Within r2SCAN on HSE06 geometries, Si on Hf's site next to a vacancy of O in HfO2 (Pca21) (charge +1, spin 1/2, on the O site with 4 Hf at a mean 2.18 Å, about C1 symmetry, nucleus: Hf with 6 O at 2.05 to 2.24 Å, 3.37 Å from the atom with the most spin) (remark: hardly checked against measurements for such a metal; the electron may be partly the host's own; the orbital term is left out, and may be large; the isotropic part lacks core polarization) is found to have a ¹⁷⁷Hf isotropic hyperfine parameter a$_{iso}$ of 20.3 MHz and an axial part (A∥ − A$_{iso}$)/2 of the ¹⁷⁷Hf hyperfine tensor of 6.89 MHz. Within PBEsol on HSE06 geometries, a pair made of substitutional Al on the Zr site and substitutional Ta on the Hf site in ordered Hf$_{0.5}$Zr$_{0.5}$O$_{2}$ (Pc, no. 7) (polar orthorhombic phase, Hf and Zr in alternate (001) planes, charge -1, spin 1/2, about C1 symmetry, nucleus: Hf with 7 O at 2.04 to 2.25 Å, 3.49 Å from the atom with the most spin) (remark: hardly checked against measurements for such a metal; the isotropic part lacks core polarization) is found to have a ¹⁷⁷Hf isotropic hyperfine parameter a$_{iso}$ of 19.6 MHz and an axial part (A∥ − A$_{iso}$)/2 of the ¹⁷⁷Hf hyperfine tensor of 0.43 MHz. Substitutional Bi on the Hf site in zircon-type HfSiO$_{4}$ (charge 0, spin 1/2, about D2d symmetry, nucleus: Hf with 8 O at 2.09 to 2.26 Å, 6.6 Å from the atom with the most spin, mean of 4 alike) was studied in HSE06 (remark: the isotropic part lacks core polarization), where its ¹⁷⁷Hf isotropic hyperfine parameter a$_{iso}$ equals 3.50 MHz and its axial part (A∥ − A$_{iso}$)/2 of the ¹⁷⁷Hf hyperfine tensor equals 0.33 MHz. Within PBEsol on HSE06 geometries, a pair made of substitutional Hf on the Al site and substitutional N on the O site in alpha-Al$_{2}$O$_{3}$ (R$\bar{3}$c, no. 167) (charge +1, spin 1/2, about C1 symmetry, nucleus: Hf with 5 O at 1.97 to 2.14 Å and 1 N at 2.16 Å, part of the defect, 2.16 Å from the atom with the most spin) (remark: the isotropic part lacks core polarization) is found to have a ¹⁷⁷Hf isotropic hyperfine parameter a$_{iso}$ of 38.4 MHz and an axial part (A∥ − A$_{iso}$)/2 of the ¹⁷⁷Hf hyperfine tensor of 10.7 MHz.